compound  space group  case  method  remark  ²⁹Si principal hyperfine coupling constant (smallest in magnitude) [MHz]  intermediate-magnitude principal value of the ²⁹Si hyperfine tensor [MHz]  largest-magnitude principal component of A(²⁹Si) [MHz]
elemental silicon (Si)  -  substitutional cadmium dopant (Cd_Si), charge +1, spin 3/2, about Td symmetry, nucleus: Si with 4 Si at 2.35 Å, 7.72 Å from the atom with the most spin, mean of 12 alike  HSE06  the isotropic part lacks core polarization  -0.75  -0.88  -3.17
β-trisilicon tetranitride  -  carbon-carbon pair (C_Si–C_Si), charge +1, spin 1/2, about Cs symmetry, nucleus: Si with 4 N at 1.73 to 1.79 Å, 1.79 Å from the atom with the most spin  HSE06  the isotropic part lacks core polarization  33.1  34.7  35.3
4H-carborundum  P6_3mc  vacancy-fluorine pair (V_Si–F_C), 4H polytype, charge -2, spin 1/2, on the hexagonal site of Si and the quasi-cubic site of C, about C1 symmetry, nucleus: Si with 4 C at 1.83 to 1.91 Å, 1.83 Å from the atom with the most spin  HSE06  the isotropic part lacks core polarization  30.6  31.0  33.1
alpha-quartz silicon dioxide  P3_221  hydrogen-aluminum pair (H_i–Al_Si), charge +1, spin 1/2, about C1 symmetry, nucleus: Si with 4 O at 1.59 to 1.67 Å, 1.67 Å from the atom with the most spin  HSE06  HSE06, which gave the structure, may spread the hole too far; the isotropic part lacks core polarization  23.3  24.4  25.4
disilicon dinitride oxide (Si2N2O)  Cmc2_1  hydrogen-aluminum pair (H_i–Al_Si), charge -1, spin 1/2, about C1 symmetry, nucleus: Si with 1 O at 1.62 Å and 3 N at 1.71 to 1.73 Å, 2.89 Å from the atom with the most spin  HSE06  this charge is never the stable one; the isotropic part lacks core polarization  -0.49  -0.53  -2.08